Formula & Space group & Theory & Refractive index at 589 nm (along a) & Refractive index at 589 nm (along b) & Refractive index at 589 nm (perpendicular to the ab plane) \\
\hline
F₁₂ThZr₂ & C2/m & r2SCAN shifted to the HSE06 gap & 1.57 & 1.58 & 1.58 \\